Computed values

Compound	Case	Functional	Remark	Surface stress along the cell's 5.16 Å edge (positive if tensile) [N/m]	Surface stress perpendicular to the cell's 5.16 Å edge (positive if tensile) [N/m]	Magnitude of the shear surface stress along the cell's 5.16 Å edge [N/m]
free-standing HfO2 slab (parent phase: tetragonal P42/nmc, orientation: (100), cation layers: 16)	3.6 x 3.6 x 5.2 Å reference cell for hkl, uncovered surfaces	r2SCAN+rVV10	not checked against measurements	-6.56	10.48	0.04